First-principles data

DFT-PBEsol run on Ca2RuPtO6 (space group C2/m) finished: atomic volume = 11.2 A^3/atom
DFT-PBEsol run on BeCd3Se2Te2 (space group Fmm2) finished: atomic volume = 27.6 A^3/atom
r2SCAN+rVV10 run on IrAgCuAl (space group F-43m) finished: atomic volume = 13.8 A^3/atom
WC run on BaMgRh2N2 (space group P4/mmm) finished: atomic volume = 17.9 A^3/atom
PET-MAD-S 1.6 (machine-learned potential) run on BaPdCdGa (space group R3m) finished: atomic volume = 26.4 A^3/atom
MACE-MPA-0 (machine-learned potential) run on BeAg2SiS4 (space group I-42m) finished: atomic volume = 19.5 A^3/atom
DFT-r2SCAN run on W2CoCu (space group Pmm2) finished: atomic volume = 13.2 A^3/atom
DFT-HSE06 run on GeTe2 (space group P-3m1) finished: atomic volume = 27.0 A^3/atom
HSEsol run on K3NaN4Br2 (space group Cm) finished: atomic volume = 23.2 A^3/atom
DFT-HSE06 run on CsN3 (space group R-3m) finished: atomic volume = 28.2 A^3/atom
DFT-r2SCAN run on PbGeSTe (space group Cm) finished: atomic volume = 28.2 A^3/atom
DFT-r2SCAN run on HfZrMn2Fe2P4 (space group C222) finished: atomic volume = 12.8 A^3/atom